{"formula": "gaseous LuOCl⁻", "case": "doublet, anion of: chlorooxolutetium", "xc": "ωB97X-D3(BJ)", "harmonic wavenumber of normal mode 1 of 3 in order of increasing frequency [cm⁻¹]": 131, "harmonic wavenumber of normal mode 2 of 3 in order of increasing frequency [cm⁻¹]": 270, "harmonic wavenumber of normal mode 3 of 3 in order of increasing frequency [cm⁻¹]": 792}
{"formula": "amorphous In-Ga-Zn-O (In:Ga:Zn = 1:1:4)", "case": "Zn atom (bonded to 4 O; 3.68 Å from the defect) at an O vacancy holding one H (charge +1; as H on metal; the missing O was bonded to 1 In and 2 Zn; nearest metals Zn at 1.8 Å, In at 2.0 Å, Zn at 3.0 Å, Zn at 3.1 Å and Ga at 3.1 Å)", "xc": "r²SCAN", "remark": "not checked against measurements; a learned potential made the glass; without the cell's charged background, about 0.2 eV higher per unit of positive charge; with the core hole its sign may differ", "initial-state Zn 1s core-level binding energy shift relative to the Zn average in the defect-free film [eV]": 0.32, "initial-state chemical shift of the Zn 1s XPS binding energy from the same atom's defect-free value [eV]": 0.13}
{"formula": "splitting of MoO(OH)I2* into co-products MoOI2* and OH* on the (321) face of molybdenum", "xc": "harmonic transition-state theory on rev-vdW-DF2", "remark": "this method missed its lab check on barriers; a bond is so stretched that an adsorbate may be little more than its pieces; the barrier may be far too high, as the path may not begin at the reactant's lowest pose", "log₁₀ of the forward rate constant k_f (s⁻¹) at 200 °C": 8.5, "log₁₀ of the forward rate constant k_f (s⁻¹) at 300 °C": 9.3, "log₁₀ of the forward rate constant k_f (s⁻¹) at 400 °C": 9.8, "300 °C reverse rate constant per site at unit coverages, log10(k/s⁻¹)": 3.3}
{"formula": "4H-SiC(000-1) that is otherwise covered with H", "case": "reaction C2H4(g) → C2H4* (addition to dangling bonds; one C atom bonds to the bare site) at a bare C atom, neighbouring C atom carrying H, lateral cell area 0.98 nm²", "xc": "HSE06-D3(BJ)//r2SCAN+rVV10", "remark": "not checked against measurements", "E_ads before reaction (negative = bound) [eV]": -0.26, "ΔE_rxn from the separated reactants to the product [eV]": -1.02}